Simulation summary

* ScPd2AgGa2 (P-3m1): r2SCAN ρλ along the worst axis 14.1 ×10⁻¹⁶ Ω m²
* V5Ge (No. 65): r2SCAN bulk modulus 185 GPa
* Ag2ThBr6 (No. 58): r²SCAN+rVV10 d_NN(Ag–Br) 2.82 angstrom, d_NN(Th–Br) 2.85 angstrom
* Mg2Rh2B (Cmmm): r2SCAN Rh 4d partial density of states at the Fermi level per eV per Rh atom 0.23, B 2p partial density of states at the Fermi level per eV per B atom 0.14
* Y3Ir2PtZn3 (P-62m), 193Ir Mössbauer spectrum: r2SCAN δ_IS (Ir, rel. to Ir metal) 2.04 mm/s
* Y3PSe2 (No. 164): r2SCAN d_NN(Y–P) 2.78 angstrom, d_NN(Y–Se) 2.88 angstrom
* LiCaAlSi2 (No. 119): r2SCAN principal component of the electric field gradient at the lithium site -0.08 ×10²¹ V/m², (V_xx − V_yy)/V_zz at the Li site 0.00, magnitude of the Li quadrupole coupling constant 0.080 MHz, highest pure quadrupole resonance frequency of lithium 0.040 MHz, principal component of the electric field gradient at the calcium site 1.12 ×10²¹ V/m², (V_xx − V_yy)/V_zz at the Ca site 0.00
* CsLiPr2S4 (No. 63): r²SCAN+rVV10 shifted to the HSE06 gap n (E ∥ a, λ = 589 nm) 2.41, n (E ∥ b, λ = 589 nm) 2.34, n_c(589 nm) 2.38
* Ti2Ge3 (No. 64): r2SCAN (remark: metallic, and in good metals electrons carry most of the heat) ratio of bulk to shear moduli (K/G) 1.95, longitudinal wave velocity 5.62 km s⁻¹, shear wave velocity 3.10 km s⁻¹, Debye velocity 3.46 km s⁻¹, Debye temperature (Θ_D) 402 K, glass limit of κ_lat 1.0 W/mK
* (C4H4N2)(C6H2O4Cl2) (P-1): r²SCAN+rVV10 shifted to the HSE06 gap calculated absorption onset relative to the band gap 0.24 eV, photon energy hν at the 10 per micron onset of direct absorption 3.34 eV, optical absorption coefficient for vertical transitions at a wavelength of 589 nm 0.00 per μm, ideal solar cell efficiency for a 0.5 μm thick absorber with direct absorption only 5.0 %
* CuSb(PO4)2 (No. 11): r2SCAN atomic volume 12 Å³/atom
* Ruddlesden–Popper Ba3Sn2O7: r2SCAN number of electrons in occupied 2p states per O atom 5.2, O 2p-band center vs. VBM (occupied states) -1.46 eV
* La3AgAl (No. 12): r2SCAN log-log slope of magnetic moment versus volume 5.75, bulk modulus 38.5 GPa
* C6H3Li2N3O7 (No. 4): r²SCAN+rVV10 average Bader volume per Li atom 3.1 Å3, average Bader volume per C atom 7.6 Å3, average Bader volume per O atom 16.1 Å3, average Bader volume per N atom 11.6 Å3, average Bader volume per H atom 4.1 Å3
* BiPaO4 (No. 141): r2SCAN G 63.9 GPa, Young's modulus of elasticity 173 GPa, negative ratio of transverse to axial strain 0.35, crystallographic density D_x 10.2 g/cm³, bulk modulus 196 GPa, universal anisotropy 1.4
* C8H14N2O7 (No. 2): r²SCAN+rVV10 convex hull distance ΔE_hull 153 meV atom⁻¹, cohesive energy of the solid 4.60 eV per atom, crystallographic density D_x 1.62 g/cm³
* MgPd2Sn (No. 123): r2SCAN C_abs/V of a small sphere in water (400–700 nm) 30 μm²/μm³, C_abs/V of a small sphere in water (700–1350 nm) 4.0 μm²/μm³
* Na2Tl2B10O17 (C2/c): r2SCAN number of electrons in occupied 2p states per O atom 4.9, O 2p-band center vs. VBM (occupied states) -3.18 eV
* C8H8HgN4S2 (Fdd2): r²SCAN+rVV10 E_form 0.0 eV per atom
* Y6SnSe4 (No. 63): r²SCAN+rVV10 number of electrons in occupied 4p states per Se atom 4.6, occupied Se 4p band centre relative to E_F -5.04 eV
* Tl4SmY3S8 (No. 166): r²SCAN+rVV10 (remark: 4f levels left out) convex hull distance ΔE_hull 1 meV atom⁻¹, crystallographic density D_x 5.94 g/cm³, heat of formation with spin-orbit effects included -1.695 eV per atom
* KPr(CO3)2 (No. 15): r2SCAN density of states effective mass for electrons 1.6 m₀, effective conduction band density of states (300 K) 5.2e+19 cm⁻³, splitting between the lowest and second-lowest conduction bands 0.24 eV, m_h* 5.2 m₀, density-of-states mass m_d* for holes 6.7 m₀, 300 K effective density of valence-band states N_V 4.3e+20 cm⁻³
* CsK2CrCl8 (P2/m): r²SCAN+U+rVV10 d_NN(Cr–Cl) 2.32 angstrom, first-neighbor distance r(Cl–Cl) 2.61 angstrom, d_NN(K–Cl) 3.10 angstrom, d_NN(Cs–Cl) 3.58 angstrom
* RbAcSn2Cl8 (No. 2): r²SCAN+rVV10 average Bader charge of Rb 0.86 e, average Bader charge of Ac 2.30 e, average Bader charge of Sn 1.30 e, average Bader charge of Cl -0.72 e